First-principles data

formula	space group	method	remark	net moment [μB per atom]
RuAlSb	No. 64	r2SCAN+rVV10	-	0.00
In₇Ga₈Al₁₆IrO₄₈	No. 3	HSE06 hybrid DFT	-	0.00
Mg₂WO₅	No. 63	r2SCAN meta-GGA	-	0.00
CsPt₂In₃	No. 164	r2SCAN+rVV10	-	0.00
Na₂Hf₂Al₆C₇	No. 164	r2SCAN meta-GGA	-	0.00
MgHPO3·H2O	Ama2	r2SCAN+U+rVV10	-	0.00
Ba₁₅LaAcSn₁₅O₄₈	No. 160	B3LYP	-	0.00
NaSrSmO3	Imm2	r2SCAN meta-GGA	4f moments left out	0.00
Mo2S3	P21/m	r2SCAN meta-GGA	the magnetic order is undecided	0.03
ZnPd₃F₈	No. 65	r2SCAN+rVV10	-	0.00
Ba₃Zr₂S₇	No. 5	r2SCAN+rVV10	-	0.00
LiSrSb	No. 62	r2SCAN meta-GGA	-	0.00
Ta₄GeC₂Sb₂	No. 187	r2SCAN meta-GGA	-	0.00
PdTe₃	No. 164	r2SCAN meta-GGA	-	0.00
LaY₇O₁₂	No. 15	r2SCAN meta-GGA	-	0.00
CsNiO2	I-42d	r2SCAN+U	-	0.00